Simulation summary

Within PET-MAD-S 1.6 (machine-learned potential), Cs2TiClBr5 (I4mm) is found to have a lowest zone-center optical phonon frequency (negative if imaginary) of 33.08 cm^-1.
Lu3 O8 (#189) was studied in DFT (PBEsol), where its lowest zone-center optical phonon frequency (negative if imaginary) equals -390.2 cm^-1.
CO2 (carbon dioxide) (#64) was studied in rVV10, where its lowest zone-center optical phonon frequency (negative if imaginary) equals 56.58 cm^-1.
MnRh5 (Cmmm) was studied in MACE-MPA-0 (machine-learned potential), where its lowest zone-center optical phonon frequency (negative if imaginary) equals 133.7 cm^-1.
Within PET-OMat-S (machine-learned potential), Fe7 Nb2 (#69) is found to have a lowest zone-center optical phonon frequency (negative if imaginary) of 78.30 cm^-1.
Cd1 Ta2 (#139) was studied in DFT (PBEsol), where its lowest zone-center optical phonon frequency (negative if imaginary) equals 144.4 cm^-1.
Within DFT (PBEsol), NaCl-type barium sulfide (biaxial ε∥ = +1.6%, (111) plane) is found to have a lowest zone-center optical phonon frequency (negative if imaginary) of 138.3 cm^-1, a mean electronic dielectric constant ε∞ of 4.964, a directionally averaged long-wavelength refractive index of 2.228 and a birefringence (ne − no) of -0.014. As measured, unstrained BaS (Fm-3m) has a refractive index of 2.16 (at 590 nm). As measured, unstrained BaS (rock-salt, Fm-3m) has an electronic permittivity of 4.64.
Co1 La1 Pb6 (#123) was studied in PET-OMat-S (machine-learned potential), where its lowest zone-center optical phonon frequency (negative if imaginary) equals 20.72 cm^-1.
Ba1 Fe1 O6 Rh1 (#149) was studied in MACE-MPA-0 (machine-learned potential), where its lowest zone-center optical phonon frequency (negative if imaginary) equals 84.10 cm^-1.
Sr2BiPO6 (Cmc21) was studied in MACE-MPA-0 (machine-learned potential), where its lowest zone-center optical phonon frequency (negative if imaginary) equals 59.11 cm^-1.
Mg3Cd2ZnSe6 (P3m1) was studied in PET-OMat-S (machine-learned potential), where its lowest zone-center optical phonon frequency (negative if imaginary) equals 25.14 cm^-1.
Al2 Ir3 Mn1 (#164) was studied in DFT (PBEsol), where its lowest zone-center optical phonon frequency (negative if imaginary) equals 132.5 cm^-1.
In1 P2 Zn2 (#139) was studied in DFT-LDA, where its lowest zone-center optical phonon frequency (negative if imaginary) equals -32.36 cm^-1.
Within PET-OMat-S (machine-learned potential), Al1 B1 Ca1 O6 Sn1 (#146) is found to have a lowest zone-center optical phonon frequency (negative if imaginary) of 75.99 cm^-1.
Within DFT (PBEsol), Se (selenium) (#152) is found to have a lowest zone-center optical phonon frequency (negative if imaginary) of 127.3 cm^-1.
Cu1 Li1 O4 Sr2 (#123) was studied in MACE-MPA-0 (machine-learned potential), where its lowest zone-center optical phonon frequency (negative if imaginary) equals 107.2 cm^-1.
Ba3Au2Zn2P4 (P-3m1) was studied in MACE-MPA-0 (machine-learned potential), where its lowest zone-center optical phonon frequency (negative if imaginary) equals 38.20 cm^-1.
Within PET-OMAD-S (machine-learned potential), Mo3 Ta4 (#107) is found to have a lowest zone-center optical phonon frequency (negative if imaginary) of 58.63 cm^-1.
Within MACE-MPA-0 (machine-learned potential), Ag3Rh3Ir6Al4 (Cm) is found to have a lowest zone-center optical phonon frequency (negative if imaginary) of 59.99 cm^-1.
Within DFT (PBEsol), Hf5 Mg1 (#189) is found to have a lowest zone-center optical phonon frequency (negative if imaginary) of 76.20 cm^-1.
Within SevenNet-l3i5+D3(BJ) (machine-learned potential), C24F16N2 (P21/c) is found to have a lowest zone-center optical phonon frequency (negative if imaginary) of 17.47 cm^-1.
Co1 Cu3 Mg4 (#123) was studied in SevenNet-0 (machine-learned potential), where its lowest zone-center optical phonon frequency (negative if imaginary) equals 58.46 cm^-1.
Within PET-OMAD-S+D3(BJ) (machine-learned potential), C6H16Al2Cl4N2 (#2) (pressure: 0.5 GPa) is found to have a lowest zone-center optical phonon frequency (negative if imaginary) of 63.22 cm^-1.
Li1 O4 Se1 (#2) was studied in DFT (PBEsol), where its lowest zone-center optical phonon frequency (negative if imaginary) equals 91.92 cm^-1, its mean electronic dielectric constant ε∞ equals 2.983 and its directionally averaged long-wavelength refractive index equals 1.727.
Mg2 Pt4 Si3 Ta1 (#115) was studied in DFT (PBEsol), where its lowest zone-center optical phonon frequency (negative if imaginary) equals 44.35 cm^-1.
NaCaLuH6 (P-6) was studied in PET-OMat-S+D3(BJ) (machine-learned potential), where its lowest zone-center optical phonon frequency (negative if imaginary) equals 49.38 cm^-1.
Within HSE06 hybrid DFT, CaAgZnSi2 (I-4m2) is found to have a lowest zone-center optical phonon frequency (negative if imaginary) of 93.15 cm^-1.
Mo4IrRhNi2 (P4/mmm) was studied in HSE06 hybrid DFT, where its lowest zone-center optical phonon frequency (negative if imaginary) equals 51.69 cm^-1.
Ge2 Sn1 Te4 (#12) was studied in PET-MAD-S 1.6 (machine-learned potential), where its lowest zone-center optical phonon frequency (negative if imaginary) equals 37.67 cm^-1.
Mg4Sn2S3Te3 (P3m1) was studied in PET-MAD-S 1.6 (machine-learned potential), where its lowest zone-center optical phonon frequency (negative if imaginary) equals 34.44 cm^-1.
Within PET-MAD-S 1.6 (machine-learned potential), Ba2BiVN4 (P4mm) is found to have a lowest zone-center optical phonon frequency (negative if imaginary) of 38.53 cm^-1.
Within DFT (PBEsol), C1 Ta6 (#162) is found to have a lowest zone-center optical phonon frequency (negative if imaginary) of 34.66 cm^-1.